Calculated properties

a free-standing (100) film of 6 cation layers cut from polar orthorhombic (Pca21) ZrO2, polar axis c, at +1.5% biaxial strain, bare / r²SCAN+rVV10 (remark: not checked against measurements; it may have no barrier to the lower form; only metastable; the k-mesh can miss a band edge) / EA (bulk band edge, mean of both faces): 3.37 eV
unsupported 2-cation-layer HfO₂ (101) slab cleaved from the tetragonal P42/nmc phase, H₂O adsorbed on both surfaces at 4 per 45 Å² each, indexed to lattice parameters 3.6, 3.6 and 5.2 Å / one-shot HSE06 on r²SCAN+rVV10 orbitals and geometries (remark: not checked against measurements; it may have no barrier to the lower form; sensitive to the arrangement of H; only metastable; the k-mesh can miss a band edge) / EA (bulk band edge, mean of both faces): 0.24 eV
isolated slab with 3 metal-atom layers built from bulk P21/c Hf₀.₅Zr₀.₅O₂ in the (001) orientation, clean surfaces, Hf and Zr occupying alternate lattice planes / one-shot HSE06 on r²SCAN+rVV10 orbitals and geometries (remark: not checked against measurements; it may have no barrier to the lower form; only metastable; the k-mesh can miss a band edge) / depth of the bulk conduction band minimum below the higher of the two surface vacuum levels: 2.97 eV / EA (bulk band edge, lower-vacuum-level surface): 2.69 eV
4-cation-layer rutile (P42/mnm) SnO₂(100) slab in vacuum, nothing adsorbed on either face / HSE06 on r²SCAN+rVV10 geometries (remark: not checked against measurements; the k-mesh can miss a band edge) / EA (bulk band edge, mean of both faces): 6.34 eV
4-cation-layer rutile (P42/mnm) GeO₂(100) slab in vacuum, nothing adsorbed on either face / one-shot HSE06 on r²SCAN+rVV10 orbitals and geometries (remark: not checked against measurements; the k-mesh can miss a band edge) / EA (bulk band edge, mean of both faces): 5.80 eV
a free-standing (100) film of 6 cation layers cut from brookite (Pbca) TiO2, indexed on a 9.2 × 5.4 × 5.1 Å cell, with 1 × (O replaced by NH) on each face per 28 Å² cell / HSE06 on r²SCAN+rVV10 geometries (remark: not checked against measurements; sensitive to the arrangement of H; the k-mesh can miss a band edge) / EA (bulk band edge, mean of both faces): 3.84 eV
isolated Al₂O₃(100) slab of 6 cation layers built from the θ phase (C2/m), 2 H₂O adsorbed per side per 33 Å², (2×1) surface unit cell, indices of the 11.8 × 2.9 × 5.6 Å bulk cell / one-shot HSE06 on r²SCAN+rVV10 orbitals and geometries (remark: not checked against measurements; sensitive to the arrangement of H; the k-mesh can miss a band edge) / EA (bulk band edge, mean of both faces): 0.30 eV